Q: What does r2SCAN molecular dynamics give for the recoil ejection of N from the surface of bare cubic TaN(100) (kick along the outward normal to the N atom, which has 5 N-Ta bonds to the surface and is outermost, 0.77 nm² cell at 0 K, one trajectory after a recoil of 7.99 eV)?
A: The peak magnitude of the restoring force acting on the N recoil is 4.73 eV/Å, the outward normal displacement of N at peak force is 1.60 Å, the ejection angle from the surface normal as the N clears the surface is 13 deg, the lateral kinetic energy of the N atom as it clears the surface is 0.02 eV, the instantaneous kinetic energy of the substrate atoms as the N breaks clear is 0.24 eV and the max. displacement in the slab as the N gets clear is 0.12 Å.

Q: What does r2SCAN molecular dynamics give for the recoil ejection of N from the surface of rearranged form of bare β-Si3N4(0001) (kick along the outward normal to the N atom, which has 3 N-Si bonds to the surface and lies 0.46 Å below the highest atom, 1.50 nm² cell at 0 K, one trajectory after a recoil of 11.79 eV)?
A: The peak magnitude of the restoring force acting on the N recoil is 6.90 eV/Å, the outward normal displacement of N at peak force is 1.07 Å, the ejection angle from the surface normal as the N clears the surface is 56 deg, the lateral kinetic energy of the N atom as it clears the surface is 0.77 eV, the instantaneous kinetic energy of the substrate atoms as the N breaks clear is 0.60 eV and the max. displacement in the slab as the N gets clear is 0.51 Å.